With DFT-HSE06, we obtain for tetragonal SnPbSeTe(100) surface (space group No. 129) (thickness t = 4.4 Å) a theoretical Eg of 1.61 eV.
With DFT-PBEsol, we obtain for TiFe (space group Pm-3m) an a-axis lattice constant of 2.913 angstrom. When TiFe (Pm-3m) is measured, a = 2.977 Å (CsCl structure, 298 K).
Calculations on ruthenium metal(10-10) surface (thickness t = 14.1 Å) with DFT-PBE yield a work function of 4.79 eV. Experiment gives it a work function of 4.6 eV (single crystal, (10-10) face, recommended from several methods).
With r2SCAN+D3(BJ), we obtain for a free-standing 2D crystal of monoclinic Sn2PtS4Se2 (space group No. 12) (2 layers thick) an ionization potential of 6.39 eV.
With DFT-PBE, we obtain for orthorhombic TiNbMo2 (space group No. 44) (remark: doubtful: it includes the strain energy of another functional's geometry) an E_form of -0.11 eV per atom.
Calculations on a neutral vacant Al site in monoclinic In6Al (space group No. 12) (35-atom supercell) with DFT-PBE yield a mean outward relaxation of the nearest neighbours around the defect of -0.083 angstrom and a greatest distance moved by any host atom of 0.226 angstrom.
Calculations on Zr substituting for Y in YScF6 (space group Fm-3m) (1 in 4) with DFT-PBE (remark: doubtful: it includes the strain energy of another functional's geometry) yield an energy of substitution of 3.21 eV.
Calculations on N substituting for C in Zr3C2 (space group R-3c) (25% N) with r2SCAN+rVV10 yield a mean density of states in a window of roughly ±0.4 eV centred on EF of 0.593 states/eV per atom.